[RPBE] ordered MoS0.5Se1.5 [P3m1], -1.5% biaxial strain in the (0001) plane: computed energy gap = 0.75 eV
[MACE-MPA-0 (machine-learned potential)] GeBi2Te4, sheet, -1.6% biaxial strain in its plane (remark: without LO-TO splitting): top zone-centre optical mode = 195 1/cm
[MACE-MPA-0 (machine-learned potential)] PbAl2HfO6 [Imm2]: E_form = -2.75 eV per atom
[PBEsol] Ta2TiVC4 (tantalum titanium vanadium carbide) [P2/m], +3% biaxial strain in the (001) plane: computed energy gap = 0.00 eV
[GFN1-xTB (tight binding)] ordered Hf0.5Ti1.5VN3 [Pmm2] (remark: without LO-TO splitting): top zone-centre optical mode = 599 1/cm
[PET-MAD-S 1.6 (machine-learned potential)] Hf2CN [P4/mmm], -0.8% biaxial strain in the (001) plane: atomic volume = 11.9 Å^3/atom
[r²SCAN] Zr5TiN6 (zirconium titanium nitride) [Pmmm], -1% biaxial strain in the (001) plane: longest Zr bond length in the first coordination shell = 2.305 Å, out-of-plane strain ε_⊥ for the (001) orientation = 0.674 %
[PBE] cubic magnesium dioxide: E_form = -1.68 eV per atom [measured: formation enthalpy = -148.9 kcal/mol (298 K)]
[MACE-MPA-0 (machine-learned potential)] Na2TaNbO6 [Fm-3m]: bulk modulus B = 183 GPa
[HSE06@PBE] Ga5AlP6 (gallium aluminum phosphide) [P3m1], +1% biaxial strain in the (0001) plane, other dimensions held: computed energy gap = 1.98 eV
[PET-MAD-S 1.6 (machine-learned potential)] Cd3SeTe2 [P-3m1]: atomic volume = 26.4 Å^3/atom
[LDA] LiFeNbO4 [Imma], spins alternating (110) planes: total magnetic moment per atom = 0.00 μB/atom
[PBEsol] InVCSn [P3m1], at 1 GPa: total magnetic moment per atom = 0.10 μB/atom
[MACE-MPA-0 (machine-learned potential)] ordered GeS0.25Se0.5Te0.25 [Pmm2]: E_form = -0.17 eV per atom
[PBE+U] Li2Mn3AsO8 [C2/m]: lattice parameter a = 10.07 Å, length of lattice vector b = 6.119 Å, c lattice constant = 6.087 Å, β angle of the conventional unit cell = 126.2 degrees
[r²SCAN] Hf2TiO6 (hafnium titanium oxide) [P-3m1] (remark: doubtful: it includes the strain energy of another functional's geometry): E_form = -3.58 eV per atom